Computed values

1. a free-standing (010) film of 6 cation layers cut from polar orthorhombic (Pca21) ZrO2, polar axis c, with 2 HF taken up on each face per 27 Å² cell: one-shot HSE06 on r2SCAN+rVV10 orbitals and geometries (remark: not checked against measurements; sensitive to the arrangement of H; the k-mesh can miss a band edge) electron affinity (from the bulk band edge, mean of both faces) 3.05 eV
2. polar o-phase (Pca21) HfO2 (011) film with 8 layers of metal ions and vacuum on both sides, polarization along c, NH substituted for O on both surfaces, 3 per surface per 37 Å² cell: r2SCAN+rVV10 (remark: not checked against measurements; it may have no barrier to the lower form; sensitive to the arrangement of H; only metastable; the k-mesh can miss a band edge) electron affinity (from the bulk band edge, polarization's positive face) -0.08 eV, electron affinity (from the bulk band edge, polarization's negative face) 0.77 eV
3. a free-standing (100) film of 8 cation layers cut from tetragonal (P42/nmc) Hf0.5Zr0.5O2, indexed on a 3.6 × 3.6 × 5.2 Å cell, Hf and Zr in alternate planes, with 1 HCl taken up on each face per 37 Å² cell: one-shot HSE06 on r2SCAN+rVV10 orbitals and geometries (remark: not checked against measurements; sensitive to the arrangement of H; the k-mesh can miss a band edge) electron affinity (from the bulk band edge, mean of both faces) 2.84 eV
4. unsupported 10-cation-layer slab model of the rutile (P42/mnm) GeO2 (001) surface, 2 by 2 cell, each surface having taken up 8 H2O for every 78 Å²: r2SCAN+rVV10 (remark: not checked against measurements; sensitive to the arrangement of H; the k-mesh can miss a band edge) electron affinity (from the bulk band edge, mean of both faces) 3.80 eV
5. m-ZrO2 (-111) slab in vacuum (P21/c, 6 cation layers), Zr-site Sr doping in the second metal layer, 1 Sr and 1 vacant O site per 44 Å² of film, uncapped: r2SCAN+rVV10 (remark: not checked against measurements; includes a move of the O vacancy to the surface; the k-mesh can miss a band edge) electron affinity (face near the dopants) 2.47 eV
6. unsupported 6-cation-layer slab model of the rutile (P42/mnm) TiO2 (100) surface, 2×2 (54 Å²), 1×[O ⟶ 2 Cl] on each face: r2SCAN+rVV10 (remark: not checked against measurements; the k-mesh can miss a band edge) electron affinity (from the bulk band edge, mean of both faces) 5.84 eV